Calculations on an O atom (bonded to 2 Ga and 1 Zn; 2.90 Å from the defect) at an O vacancy (charge +2; the missing O was bonded to 1 In, 1 Ga and 2 Zn; nearest metals In at 2.2 Å, Ga at 2.4 Å, Zn at 2.4 Å, Zn at 2.5 Å and In at 3.6 Å) in amorphous InGaZnO4 (cooled at 270 K/ps) with LAK on r2SCAN geometries (remark: such values missed their lab check; a learned potential made the glass) yield a ¹⁷O QCC (C_Q) of 4.78 MHz.